DFT results

V2AlC in R3m, (11-20) surface, 7.2 Å film
functional: r²SCAN
average DOS within approximately ±0.2 eV of the Fermi level: 0.570 states/eV per atom

Ni2AuCu8 in C2/m, (001) surface, 5.5 Å film
functional: GGA-PBEsol
average DOS within approximately ±0.2 eV of the Fermi level: 0.541 states/eV per atom

hexagonal TaPd$_3$ in P6$_3$/mmc, (10-11)-oriented surface, thickness t = 13.2 Å
functional: r²SCAN
average DOS within approximately ±0.2 eV of the Fermi level: 0.468 states/eV per atom

tetragonal ScTi$_4$In$_5$ in P4/mmm, (1 1 0)-oriented surface, thickness t = 8.5 Å
functional: GGA-PBEsol
average DOS within approximately ±0.2 eV of the Fermi level: 1.075 states/eV per atom

VWMoGe6 in Fmm2
functional: r2SCAN+rVV10
average DOS within approximately ±0.2 eV of the Fermi level: 0.367 states/eV per atom

cubic Ti$_2$WAl in Fm-3m
functional: HSE
average DOS within approximately ±0.2 eV of the Fermi level: 0.540 states/eV per atom
Fermi-surface average of v$_F$: 3.819 10⁵ m/s

hexagonal CuSe$_2$ in P6$_3$/mmc, (11-20)-oriented surface, thickness t = 9.5 Å
functional: SCAN+rVV10
average DOS within approximately ±0.2 eV of the Fermi level: 0.563 states/eV per atom

hexagonal Y$_2$SnC in P6$_3$/mmc, (10-10)-oriented surface, thickness t = 9.3 Å
functional: HSE
average DOS within approximately ±0.2 eV of the Fermi level: 0.324 states/eV per atom

orthorhombic Pt$_3$Si in Pnma, (0 0 1)-oriented surface, thickness t = 11.0 Å
functional: HSE
average DOS within approximately ±0.2 eV of the Fermi level: 0.266 states/eV per atom

orthorhombic TiMoSi in Pnma, (0 0 1)-oriented surface, thickness t = 16.1 Å
functional: r2SCAN+D3(BJ)-ATM
average DOS within approximately ±0.2 eV of the Fermi level: 0.590 states/eV per atom

orthorhombic Fe$_5$PtPdNi$_3$ in Amm2, (0 1 0)-oriented surface, thickness t = 5.4 Å
functional: BLYP
average DOS within approximately ±0.2 eV of the Fermi level: 0.937 states/eV per atom
largest on-site spin moment: 3.056 Bohr magnetons

TaV5W6 in Immm, (001) surface, 19.6 Å film
functional: GGA-PBEsol
average DOS within approximately ±0.2 eV of the Fermi level: 0.843 states/eV per atom

orthorhombic ZrNiBi in Cmcm, two-dimensional structure, layer number N = 1
functional: rVV10
average DOS within approximately ±0.2 eV of the Fermi level: 0.645 states/eV per atom

AuCuSn3 in P-1
functional: r²SCAN
average DOS within approximately ±0.2 eV of the Fermi level: 0.403 states/eV per atom

hexagonal Ca$_3$PdAl$_3$Ge$_2$ in P-62m, (10-10)-oriented surface, thickness t = 6.0 Å
functional: r2SCAN+SOC
remark: doubtful
average DOS within approximately ±0.2 eV of the Fermi level: 0.926 states/eV per atom

Ni2Se3S in C2/m, sheet, 2 layers
functional: r2SCAN+D3(BJ)
average DOS within approximately ±0.2 eV of the Fermi level: 0.465 states/eV per atom

orthorhombic CaNi$_2$P$_4$ in Fddd, (0 1 0)-oriented surface, thickness t = 6.9 Å
functional: optPBE-vdW
average DOS within approximately ±0.2 eV of the Fermi level: 0.392 states/eV per atom

cubic CrFeCoGa in F-43m
functional: r²SCAN
remark: doubtful
average DOS within approximately ±0.2 eV of the Fermi level: 0.279 states/eV per atom
Fermi-surface average of v$_F$: 1.608 10⁵ m/s
spin polarization ratio near the Fermi energy: 85.02 %
largest on-site spin moment: 2.363 Bohr magnetons

monoclinic IrCo$_3$Te$_8$ in C2/m, two-dimensional structure, layer number N = 1
functional: rVV10
average DOS within approximately ±0.2 eV of the Fermi level: 0.692 states/eV per atom

monoclinic HfTiTe$_4$ in P2/m, two-dimensional structure, layer count 2
functional: optB86b-vdW
average DOS within approximately ±0.2 eV of the Fermi level: 0.325 states/eV per atom

BaSrMgIn in F-43m, (110) surface, 5.8 Å film
functional: r²SCAN
average DOS within approximately ±0.2 eV of the Fermi level: 0.904 states/eV per atom

tetragonal ZrPd$_2$Ag in P4/mmm, (1 1 0)-oriented surface, thickness t = 4.8 Å
functional: vdW-DF-cx
average DOS within approximately ±0.2 eV of the Fermi level: 0.400 states/eV per atom

orthorhombic Mg$_3$PdAu in Cmcm, (0 0 1)-oriented surface, thickness t = 9.4 Å
functional: DFT-LDA
average DOS within approximately ±0.2 eV of the Fermi level: 0.409 states/eV per atom

Hf2Zr2VSe10 in C2/m, sheet, 1 layer
functional: r²SCAN
average DOS within approximately ±0.2 eV of the Fermi level: 0.160 states/eV per atom
spin polarization ratio near the Fermi energy: 58.16 %
largest on-site spin moment: 1.344 Bohr magnetons